Calculated properties

RaSrGa4O8 in Imm2 / r2SCAN / electronic band gap at the r2SCAN level without SOC 3.77 eV
Y3AgSiSe7 in P63 / r2SCAN / electronic band gap at the r2SCAN level without SOC 1.96 eV
RaYF5 in C2/c / r2SCAN / electronic band gap at the r2SCAN level without SOC 7.82 eV
C12H12CdO6 in C2/c / r2SCAN / electronic band gap at the r2SCAN level without SOC 2.47 eV
RbVOF4 in P2_1/c, monoclinic / r2SCAN / electronic band gap at the r2SCAN level without SOC 3.82 eV
Cs2PtI4Br2 in I4/mmm, tetragonal / r2SCAN / electronic band gap at the r2SCAN level without SOC 0.50 eV
C6H3Br3O2 in P2_12_12_1, orthorhombic / r2SCAN / electronic band gap at the r2SCAN level without SOC 3.35 eV
CsP in P2_12_12_1, orthorhombic / r2SCAN / electronic band gap at the r2SCAN level without SOC 1.12 eV